compound, symmetry, system, method, remark, result
"hydroxylated α-cristobalite SiO₂(101) (single silanols, 4.9 OH/nm²)", -, "reaction O-GeCl3* + H2O → O-GeCl2(OH)* + HCl (co-reactant's ligand exchange; following O-H* + GeCl4 → O-GeCl3* + HCl; the grafted Ge is bonded to one O of the surface), in-plane supercell area of 1.63 nm²", transition-state theory on rev-vdW-DF2//r2SCAN+rVV10, r2SCAN+rVV10 missed its lab check on barriers, log10 of the gas-surface reaction rate per available site (s⁻¹) at a reactant partial pressure of 1 Torr and 100 °C -0.6; log10 of the gas-surface reaction rate per available site (s⁻¹) at a reactant partial pressure of 1 Torr and 200 °C -0.4; log10 of the gas-surface reaction rate per available site (s⁻¹) at a reactant partial pressure of 1 Torr and 300 °C -0.3; log10 of the gas-surface reaction rate per available site (s⁻¹) at a reactant partial pressure of 1 Torr and 400 °C -0.3; decadic logarithm of the unimolecular rate constant (s⁻¹) for reaction of the adsorbed complex at 100 °C 1.8; decadic logarithm of the unimolecular rate constant (s⁻¹) for reaction of the adsorbed complex at 200 °C 3.7
NiAl, "Pm-3m, cubic", N at a vacancy of Ni near Ni on Al's site, RPBE, not checked against measurements, "ΔEf relative to the most stable N site (Ni-rich limit set by E_f = 0 for a native defect) 0.00 eV; ΔEf relative to the most stable N site (Al-rich limit set by E_f = 0 for a native defect) 1.77 eV; defect formation energy relative to the lowest-energy N site, with chemical potentials halfway between their extremes 0.86 eV"
perovskite SrTiO₃ with 3 Sr replaced by Ba in a supercell of 4 formula units, -, "lowest arrangement found, (111) film at -2% biaxial strain, space group Pm, pseudocubic axes a ≤ b ≤ c", r2SCAN+rVV10, "this method missed its lab check; functionals disagree on how polar it is; for one orientation of the dopants; the cell is polar, so this may be a frozen ferroelectric's response; r2SCAN+rVV10 missed a lab check of how strain shifts anatase's soft mode; omits the quantum motion that keeps real SrTiO3 non-polar", soft-mode share of the b-axis lattice permittivity 0.10; soft-mode dielectric strength normalised to the sum over all polar phonons (E ∥ c) 0.10
RuCl4 adsorbed on Al-terminated RuAl(100) precovered with 16.7 H per nm², -, 1.07 nm² cell, RPBE//rev-vdW-DF2, "the same calculation in rev-vdW-DF2 missed its lab check on clean surfaces; the layer rearranges into a higher form than its reference, and a lower one may exist; it may split as it lands", binding energy to the surface (negative if bound) -5.19 eV; adsorption energy relative to that on the clean surface (positive = destabilized) 0.31 eV